Formula, Space group, lab value, Method, Result
hexagonal TlScS₂, P6₃/mmc, -, HSE06 hybrid DFT, calculated least direct gap 2.86 eV
cubic OsAsTe, F4̄3m, "OsAsTe (arsenopyrite type, P21/c): density 10.99 g/cm³ (298 K, X-ray density)", r2SCAN meta-GGA, density 9.97 g/cm³; energy above competing phases 153 meV/atom; cohesive energy 4.54 eV/atom
trigonal IrTeCl, P3̄m1, -, r2SCAN+D4, energy of formation -0.45 eV/atom
monoclinic PNH₃Cl₃, P2₁/m, -, r2SCAN+D4, density 2.02 g/cm³; energy above competing phases 97 meV/atom
monoclinic PbSbO₂I, C2/m, -, vdW-DF-cx, energy of formation -1.16 eV/atom
tetragonal LiOH, P4₁22, -, optB86b-vdW, calculated least direct gap 4.59 eV
Fe2Ti2O7, Cm, -, r2SCAN+U, density 4.22 g/cm³
tetragonal EuYF₅, P4/nbm, -, r2SCAN meta-GGA, volume 13.1 Å³/atom
CuNiS4, P21/c, -, r2SCAN+rVV10, density 4.49 g/cm³; energy above competing phases 0 meV/atom; cohesive energy 3.89 eV/atom; states at Fermi level 0.29 per eV per atom
orthorhombic EuAlBS₄, I222, -, r2SCAN+rVV10, calculated band gap 0.67 eV
cubic As₂O₃, I4̄3d, As2O3 (phase not stated): formation enthalpy -157 kcal/mol (298 K), HSE06+D3, energy of formation -1.10 eV/atom
cubic Sm₃Pd₃Bi₄, I4̄3d, -, r2SCAN meta-GGA, bulk modulus 74 GPa